Simulation summary

Within r2SCAN, La2Ni2AsP (P-6m2) is found to have a mean density of states in a window of roughly ±0.2 eV centred on E_F of 0.402 states/eV per atom.

Mg_In (12-fold site) in DyCoIn5 (P4/mmm) (site fraction 1/20) was studied in PBEsol, where its unit-cell edge length a equals 4.520 Å, its lattice constant c equals 7.322 Å, its mean dopant–neighbour distance over the 12 closest atoms equals 3.162 Å and its relative change in mean atomic volume equals -0.270 %.

A (10-10) film of Mg3La3PdIn2 (about 13 Å thick (on the ordered crystal's own axes), with Al for the outermost In) was studied in PBEsol, where its mean nearest-neighbour distance equals 2.955 Å, its thickness d from the bottommost to the topmost atom equals 11.46 Å and its nearest-neighbor distance between a substituted site and the rest of the film equals 2.907 Å.

A (001) film of Hf2O (about 8 Å thick) was studied in PBEsol, where its mean density of states in a window of roughly ±0.2 eV centred on E_F equals 0.672 states/eV per atom.

Within PET-MAD-S 1.6 (machine-learned potential), the Y4Au5In (110) surface (P4/mmm) (10.0 Å thick) is found to have a surface energy of 0.95 J/m^2.

the MgLa2ZrO6 (010) surface (P21/c) (5.8 Å thick) was studied in HISS+SOC, where its EA equals 1.53 eV.

Within PBEsol, the Ir2CoPt (11-20) surface (R3m) (6.7 Å thick) is found to have a mean density of states in a window of roughly ±0.2 eV centred on E_F of 1.437 states/eV per atom, a spin polarization ratio near the Fermi energy of -15.71 % and a maximum spin magnetic moment on a single atom of 1.904 μB.

Within r2SCAN, the TaV2Ru (110) surface (F-43m) (8.6 Å thick) is found to have a surface energy of 2.89 J/m^2.

The (010) surface of Sr3In4Al2 (C2/m) (4.9 Å film) was studied in vdW-DF (remark: doubtful: it includes the strain energy of another functional's geometry), where its surface energy equals 0.72 J/m^2.

Al_Mg in MgZrO3 (magnesium zirconium trioxide) (R-3) (site fraction 1/8) was studied in LDA, where its net spin magnetic moment per cell equals 0.999 μB and its maximum spin magnetic moment on a single atom equals 0.235 μB.

Within mBEEF, H_O in Bi2O2Te (bismuth oxytelluride) (I4/mmm) (dopant: H, 25%) (remark: doubtful: the average over energy may be far from the value at the Fermi level itself, and can even change the other way) is found to have a mean density of states in a window of roughly ±0.4 eV centred on E_F of 0.322 states/eV per atom.

Pt7Au2 (P-31m) was studied in EAM (force field), where its polycrystalline shear modulus in the Voigt-Reuss-Hill approximation equals 43.66 GPa, its E_VRH equals 122.0 GPa, its C11 equals 272.5 GPa, its C12 equals 165.6 GPa, its C13 equals 153.7 GPa and its C33 equals 297.6 GPa.